Computed values

Crystal & Space group & Method & G$_{Hill}$ [GPa] & Young's modulus (Voigt–Reuss–Hill average) [GPa] & Γ-point frequency of the computational cell's topmost phonon branch [cm⁻¹] & Energy relative to the composition-weighted average of TaSe$_2$H and NbSe$_2$H in their R3m forms [meV per atom] & ν$_{VRH}$ \\
\hline
TaNb2Se6H3 & Cm & SevenNet-0+D3(BJ) (machine-learned potential) & 18.26 & 50.60 & 1229 & -4.865 & 0.386 \\